SnSi2 (space group I-4m2) ((001) in-plane biaxial strain of +1%) was studied in r2SCAN, where its cell parameter a equals 4.149 Å, its c equals 17.37 Å, its ρ_calc equals 3.886 g/cm³, its mean distance to the closest neighbouring atom equals 2.504 Å, its shortest Si nearest-neighbour distance equals 2.431 Å and its first-shell Si bond distance (max.) equals 2.586 Å.
Within r2SCAN+rVV10, Pb2SO (space group Pmc21) is found to have a formation enthalpy of -0.8 eV/atom.